Calculations on interstitial H complexed with interstitial O in diamond cubic silicon (Fd-3m) (charge 0, spin 1/2, about Cs symmetry, nucleus: Si with 4 Si at 2.35 to 2.36 Å, 3.51 Å from the atom with the most spin, mean of 2 alike) with DD-PBE0 on HSE06 geometries (remark: this charge is never the stable one; probably depends on the cell's size; the isotropic part lacks core polarization) yield an isotropic ²⁹Si hyperfine coupling a of -22.1 MHz and an axial ²⁹Si hyperfine coupling b (A∥ = a + 2b) of 0.83 MHz.

With DD-PBE0 on HSE06 geometries, we obtain for interstitial H complexed with interstitial H in 4H-silicon carbide (4H polytype, charge -1, spin 1/2, about C1 symmetry, nucleus: Si with 4 C at 1.89 to 1.90 Å and 1 H at 1.90 Å, 1.9 Å from the atom with the most spin) (remark: this charge is never the stable one; the isotropic part lacks core polarization) an isotropic ²⁹Si hyperfine coupling a of -46.0 MHz and an axial ²⁹Si hyperfine coupling b (A∥ = a + 2b) of 0.85 MHz.

Calculations on Mg on Si's site in β-Si3N4 (P63/m) (charge 0, spin 1, about Cs symmetry, nucleus: Si with 4 N at 1.72 to 1.73 Å, 4.12 Å from the atom with the most spin, mean of 3 alike) with HSE06 (remark: the isotropic part lacks core polarization) yield an isotropic ²⁹Si hyperfine coupling a of 13.7 MHz and an axial ²⁹Si hyperfine coupling b (A∥ = a + 2b) of 0.15 MHz.